Computed values

Crystal, System, Method, Remark, Result
W(110) (clean surface), "reaction SiH3(NiPr2) → SiH2(NiPr2)* + H* (SiH3(NiPr2) = (diisopropylamino)silane) at a full inhibitor layer of butanethiol (bound by BuSH → C4H9S* + ½ H2; 6.1 per nm²), A = 1.48 nm², P = 10 Pa", transition-state theory on rev-vdW-DF2//r2SCAN+rVV10, "not checked against measurements; from a constrained structure, not a true saddle; with estimated vibrations", "activation energy of the reaction from the adsorbed state, from the local Arrhenius slope at 250 °C 5.97 eV; log10 of the first-order rate constant for reaction of the adsorbed species, in s⁻¹, at 250 °C -45.6; log10 of the reaction probability per impingement at T = 250 °C -61.0"
pristine (100) surface of TiN, "reaction Ru(tmm)(CO)3 → Ru(tmm)(CO)2* + CO* (Ru(tmm)(CO)3 = tricarbonyl(trimethylenemethane)ruthenium) at a full inhibitor layer of diethyl sulfide (bound by Et2S → C2H5S* + C2H5*; 2.2 per nm²), less one molecule per cell,, A = 1.78 nm², P = 10 Pa", transition-state theory on optB88-vdW//r2SCAN+rVV10, "not checked against measurements; from a constrained structure, not a true saddle; with estimated vibrations", "activation energy of the reaction from the adsorbed state, from the local Arrhenius slope at 250 °C 0.64 eV; log10 of the first-order rate constant for reaction of the adsorbed species, in s⁻¹, at 250 °C 6.9; base-10 logarithm of the reverse rate coefficient in s⁻¹ at 250 °C 7.6; log10 of forward reaction events per site per second at 250 °C, disregarding the reverse reaction 3.0"
"non-crystalline RuO2 skin on Ru(0001) carrying 3.8 OH groups per nm² (native oxide of ruthenium, modelled)", "reaction Ru(EtCp)2 → C14H17Ru* + H* (by C-H scission; Ru(EtCp)2 = bis(ethylcyclopentadienyl)ruthenium) at a full inhibitor layer of butanethiol (bound by BuSH + OH* → C4H9S* + H2O; 3.8 per nm²), less one molecule per cell,, A = 1.57 nm², P = 10 Pa", transition-state theory on r2SCAN+rVV10, not checked against measurements; an unconfirmed saddle; its electronic state is in doubt; one patch of a glass that a learned potential made; the reference layer relaxed to a lower form; with estimated vibrations, "activation energy of the reaction from the adsorbed state, from the local Arrhenius slope at 250 °C 2.10 eV; log10 of the forward prefactor in s⁻¹ at 250 °C, with the adsorbed state as the initial state 13.5; log10 of the first-order rate constant for reaction of the adsorbed species, in s⁻¹, at 250 °C -6.7; base-10 logarithm of the reverse rate coefficient in s⁻¹ at 250 °C 11.7; log10 of forward reaction events per site per second at 250 °C, disregarding the reverse reaction -13.1"
0.25 ML O(hcp)/Ru(0001) in the (2×2) phase, "reaction Hf(NMe2)4 → C8H23HfN4* + H* (by C-H scission, on the surface's metal atoms; Hf(NMe2)4 = tetrakis(dimethylamido)hafnium) at a full inhibitor layer of (dimethylamino)trimethylsilane (bound by SiMe3(NMe2) → SiC3H9* + C2H6N*; 1.1 per nm²), less one molecule per cell,, A = 1.76 nm², P = 10 Pa", transition-state theory on r2SCAN+rVV10, not checked against measurements; with estimated vibrations, "activation energy of the reaction from the adsorbed state, from the local Arrhenius slope at 250 °C 0.72 eV; log10 of the forward prefactor in s⁻¹ at 250 °C, with the adsorbed state as the initial state 13.1; log10 of the first-order rate constant for reaction of the adsorbed species, in s⁻¹, at 250 °C 6.1; base-10 logarithm of the reverse rate coefficient in s⁻¹ at 250 °C 5.6; log10 of the reaction probability per impingement at T = 250 °C 0.0"
amorphous Al2O3 with 7.2 OH/nm², "reaction O-H* + SiPh(OMe)3 → O-SiPh(OMe)2* + MeOH (SiPh(OMe)3 = trimethoxy(phenyl)silane), A = 2.22 nm², P = 10 Pa", transition-state theory on ωB97M-V//r2SCAN+rVV10, "r2SCAN+rVV10 missed its lab check on sticking probabilities; a higher saddle may lie on the way; an unconfirmed saddle; from a constrained structure, not a true saddle; one patch of a glass that a learned potential made; the saddle may be that of another motion; the slab has a lower form", "activation energy of the reaction from the adsorbed state, from the local Arrhenius slope at 250 °C 1.16 eV; log10 of the first-order rate constant for reaction of the adsorbed species, in s⁻¹, at 250 °C 0.7; base-10 logarithm of the reverse rate coefficient in s⁻¹ at 250 °C 0.8; log10 of the reaction probability per impingement at T = 250 °C -4.2"
bare amorphous HfO2, "reaction Mo(CO)6 → Mo(CO)5* + CO, 1.19 nm² cell, gas at 10 Pa", transition-state theory on r2SCAN+rVV10, this method missed its lab check on sticking probabilities; one patch of a glass that a learned potential made, "activation energy of the reaction from the adsorbed state, from the local Arrhenius slope at 250 °C 0.90 eV; log10 of the forward prefactor in s⁻¹ at 250 °C, with the adsorbed state as the initial state 12.7; log10 of the first-order rate constant for reaction of the adsorbed species, in s⁻¹, at 250 °C 4.0; base-10 logarithm of the reverse rate coefficient in s⁻¹ at 250 °C 5.9; log10 of the reaction probability per impingement at T = 250 °C -3.4"
Cu(111) (clean surface), "reaction C8H20NSi* + H2 → SiMe2(nBu)(NMe2) + H* at a full inhibitor layer of butyl(dimethylamino)dimethylsilane (bound by SiMe2(nBu)(NMe2) → SiC8H20N* + ½ H2; 1.3 per nm²), A = 1.48 nm², P = 10 Pa", transition-state theory on optB88-vdW//r2SCAN+rVV10, r2SCAN+rVV10 missed its lab check on layers' densities and losses, "activation energy of the reaction from the adsorbed state, from the local Arrhenius slope at 250 °C 0.80 eV; log10 of the first-order rate constant for reaction of the adsorbed species, in s⁻¹, at 250 °C 2.5; base-10 logarithm of the reverse rate coefficient in s⁻¹ at 250 °C -4.2; −kB d ln k_des/d(1/T) of the gaseous product at 250 °C 1.39 eV; lg(k_des/s⁻¹) for gaseous product desorption, T = 250 °C 4.7; log10 of the reaction probability per impingement at T = 250 °C -9.8"
adsorbate-free Ge(100) with p(2×2) dimer buckling, "reaction Ge2H6 → GeH3* + GeH3*, A = 1.28 nm², P = 10 Pa", transition-state theory on HSE06-D3(BJ)//r2SCAN+rVV10, "r2SCAN+rVV10 missed its lab check on sticking probabilities; a lower path may exist; an approximate top, which may be no true saddle", "activation energy of the reaction from the adsorbed state, from the local Arrhenius slope at 250 °C 0.53 eV; log10 of the first-order rate constant for reaction of the adsorbed species, in s⁻¹, at 250 °C 7.1; base-10 logarithm of the reverse rate coefficient in s⁻¹ at 250 °C -6.7; log10 of the reaction probability per impingement at T = 250 °C -2.0"
Mo(110) (clean surface), "reaction Mo(CO)6 → Mo(CO)5* + CO* at a full inhibitor layer of octylphosphonic acid (bound by OctPO3H2 → PC8H18O3* + ½ H2; 5.9 per nm²), less one molecule per cell,, A = 1.54 nm², P = 10 Pa", transition-state theory on r2SCAN+rVV10, "not checked against measurements; from a constrained structure, not a true saddle; other bonds change too; the inhibitors move aside, over an unknown barrier; the reference layer relaxed to a lower form; the top may be a constrained point on the way into the layer; with estimated vibrations", "activation energy of the reaction from the adsorbed state, from the local Arrhenius slope at 250 °C 3.71 eV; log10 of the forward prefactor in s⁻¹ at 250 °C, with the adsorbed state as the initial state 9.0; log10 of the first-order rate constant for reaction of the adsorbed species, in s⁻¹, at 250 °C -26.8; log10 of the reaction probability per impingement at T = 250 °C -38.7"
"methyl-terminated amorphous SiO2 with residual OH (2.8 Si-CH3 and 1.4 OH per nm²), a model of SiOCH", "reaction O-H* + Si(NCO)4 → O-Si(NCO)3* + HNCO at a full inhibitor layer of (dimethylamino)trimethylsilane (bound by SiMe3(NMe2) + H* → SiC3H9* + C2H7N; 0.7 per nm²), A = 1.45 nm², P = 10 Pa", transition-state theory on ωB97M-V//r2SCAN+rVV10, not checked against measurements; one patch of a glass that a learned potential made; the slab may have a lower form; with estimated vibrations, "activation energy of the reaction from the adsorbed state, from the local Arrhenius slope at 250 °C 1.77 eV; log10 of the first-order rate constant for reaction of the adsorbed species, in s⁻¹, at 250 °C -6.0; base-10 logarithm of the reverse rate coefficient in s⁻¹ at 250 °C -4.9; −kB d ln k_des/d(1/T) of the gaseous product at 250 °C 0.27 eV; lg(k_des/s⁻¹) for gaseous product desorption, T = 250 °C 12.7; log10 of the reaction probability per impingement at T = 250 °C -17.1"
Si(100)-(2×1):H with one H per dimer atom, "reaction C4H10O3P* + H2 → BuPO3H2 + H* at a full inhibitor layer of butylphosphonic acid (bound by BuPO3H2 + H* → PC4H10O3* + H2; 5.1 per nm²), A = 1.18 nm², P = 10 Pa", transition-state theory on r2SCAN+rVV10, "this method missed its lab check on layers' densities and losses; an upper limit; from a constrained structure, not a true saddle; with estimated vibrations", "activation energy of the reaction from the adsorbed state, from the local Arrhenius slope at 250 °C 2.66 eV; log10 of the forward prefactor in s⁻¹ at 250 °C, with the adsorbed state as the initial state 10.9; log10 of the first-order rate constant for reaction of the adsorbed species, in s⁻¹, at 250 °C -14.7; log10 of the reaction probability per impingement at T = 250 °C -27.1"
wurtzite CoO(0001) with 5.7 bridging OH per nm² (a model of native cobalt oxide), "reaction [C2H5O]* + Hf(NMe2)4 → NMe2* + [C2H5O]Hf(NMe2)3 (Hf(NMe2)4 = tetrakis(dimethylamido)hafnium) at a full inhibitor layer of ethanol (bound by EtOH + OH* → C2H5O* + H2O; 5.7 per nm²), A = 1.40 nm², P = 10 Pa", transition-state theory on r2SCAN+rVV10, not checked against measurements; an unconfirmed saddle; with estimated vibrations, "activation energy of the reaction from the adsorbed state, from the local Arrhenius slope at 250 °C 2.03 eV; log10 of the forward prefactor in s⁻¹ at 250 °C, with the adsorbed state as the initial state 9.9; log10 of the first-order rate constant for reaction of the adsorbed species, in s⁻¹, at 250 °C -9.7; log10 of the reaction probability per impingement at T = 250 °C -23.5"